Formula, Space group, Case, Theory, Remark, Surface energy σ [J m-2], experiment
Sr4PbS5, I4/mmm, "(100) surface, 8.4 Å film", DFT-r2SCAN, -, 0.79, -
monoclinic ordered Mg₀.₂₅Cd₀.₂₅Zn₀.₅Se, Cm, "(010) face, thickness t = 10.3 Å", DFT-r2SCAN, -, 0.42, -
rhombohedral Ag₄In, R-3m, "(10-11) face, thickness t = 5.1 Å", r2SCAN+D3(BJ), doubtful: it includes the strain energy of another functional's geometry, 1.01, -
orthorhombic CaNiIn₂, Cmcm, "(001) face, thickness t = 7.5 Å", DFT-r2SCAN, -, 1.13, -
orthorhombic TiRuSi, Pnma, "(100) face, thickness t = 12.1 Å", MS0, doubtful: it includes the strain energy of another functional's geometry, 2.90, -
CdHgS2, Pmc21, "(010) surface, 14.3 Å film", PBEsol+D3(BJ), doubtful: it includes the strain energy of another functional's geometry, 0.50, -
tetragonal CeCo₂Ge₂, I4/mmm, "(100) face, thickness t = 4.0 Å", rMS-RPBEl, doubtful: it includes the strain energy of another functional's geometry, 1.34, -
monoclinic La₅YAs₆, C2/m, "(010) face, thickness t = 12.8 Å", DFT-r2SCAN, -, 1.18, -
monoclinic La₂AgSi, P2₁/m, "(010) face, thickness t = 8.8 Å", DFT-r2SCAN, -, 0.95, -
cubic MgRuIrSn, F-43m, "(110) face, thickness t = 6.7 Å", DFT-r2SCAN, -, 1.82, -
Nb2W4Mo3, P-3m1, "(0001) surface, 8.2 Å film", WC, doubtful: it includes the strain energy of another functional's geometry, 3.29, -
tetragonal Sc₃Pd₂Cu, P4/mmm, "(110) face, thickness t = 9.2 Å", DFT-HSE06, doubtful: it includes the strain energy of another functional's geometry, 1.30, -
rhombohedral CaCu₂Al, R-3m, "(10-10) face, thickness t = 12.1 Å", DFT-PBEsol, -, 1.40, -
cubic SrB₆, Pm-3m, "(110) face, thickness t = 11.8 Å", DFT-r2SCAN, -, 3.04, -
orthorhombic Ag₂HgGeSe₂Te₂, Fmm2, "(110) face, thickness t = 6.1 Å", DFT-HSE06, doubtful: it includes the strain energy of another functional's geometry, 0.31, -
PtBiSb, P213, "(001) surface, 6.6 Å film", SevenNet-0 (machine-learned potential), -, 0.44, -
Ta2NbWC2, P3m1, "(11-20) surface, 7.7 Å film", DFT-HSE06, doubtful: it includes the strain energy of another functional's geometry, 3.74, -
tetragonal Zr₄RhGa, I422, "(100) face, thickness t = 16.6 Å", PET-OMat-S (machine-learned potential), -, 1.66, -
monoclinic Ba₂HgPSb, P2₁/m, "(100) face, thickness t = 7.6 Å", r2SCAN+SOC, doubtful: it includes the strain energy of another functional's geometry, 0.32, -
Heusler ZrCo₂Al, -, "(110) face, thickness t = 10.6 Å", DFT (LDA), doubtful: it includes the strain energy of another functional's geometry, 2.21, -
BaPdZnSb2, P4/nmm, "(110) surface, 7.1 Å film", DFT-r2SCAN, doubtful: it includes the strain energy of another functional's geometry, 0.63, -
hexagonal CdO, P6₃/m, "(0001) face, thickness t = 3.7 Å", PET-OMat-S (machine-learned potential), -, 0.50, "CdO (Fm-3m): mean surface energy = 0.5 J/m² (rough surface enthalpy from heat of dissolution of powder, heat of solution calorimetry)"
orthorhombic TiPtSi₂, Pmn2₁, "(010) face, thickness t = 11.1 Å", DFT-r2SCAN, -, 1.63, -
hexagonal CaHgSn, P6₃mc, "(10-10) face, thickness t = 16.6 Å", HSE12s, doubtful: it includes the strain energy of another functional's geometry, 0.94, -